DFT results

* methylated amorphous SiO$_2$ with 2.8 Si-CH$_3$/nm² and 1.4 OH/nm² (model of SiOCH), reaction O-H* + Ru(chd)(CO)3 → O-Ru(CO)3(chd·H)* (Ru(chd)(CO)3 = tricarbonyl(1,3-cyclohexadiene)ruthenium), 1.45 nm² cell, gas at 10 Pa: transition-state theory on optB88-vdW//r2SCAN+rVV10 (remark: r2SCAN+rVV10 missed its lab check on sticking probabilities; one patch of a glass that a learned potential made; the slab may have a lower form) k$_B$ T² d ln k/dT for the reaction from the adsorbed state at 250 °C 1.17 eV, log10(k/s⁻¹) from the adsorbed state at 250 °C 0.5, lg(k$_{rev}$/s⁻¹), T = 250 °C 3.8, log10 of the site-normalised forward rate (s⁻¹) at 250 °C, reverse step neglected -6.6
* amorphous Si$_3$N$_4$, surface groups: 4.3 NH$_2$/nm² + 4.3 NH/nm², reaction Ru(chd)(CO)3 → RuC9H8O3(NH2)* (in which the surface's Si-N bond parts, with what it took from the surface in brackets; Ru(chd)(CO)3 = tricarbonyl(1,3-cyclohexadiene)ruthenium) at a full inhibitor layer of acetic acid (bound by AcOH + NH2* → C2H3O2* + NH3; 4.3 per nm²), less one molecule per cell,, 1.16 nm² cell, gas at 10 Pa: transition-state theory on HSE06-D3(BJ)//r2SCAN+rVV10 (remark: not checked against measurements; its edge-sharing tetrahedra may be unusually reactive; one patch of a glass that a learned potential made; the slab has a lower form; with estimated vibrations) k$_B$ T² d ln k/dT for the reaction from the adsorbed state at 250 °C 1.31 eV, log10(k/s⁻¹) from the adsorbed state at 250 °C -1.7, lg(k$_{rev}$/s⁻¹), T = 250 °C -2.0, log10 of the site-normalised forward rate (s⁻¹) at 250 °C, reverse step neglected -9.5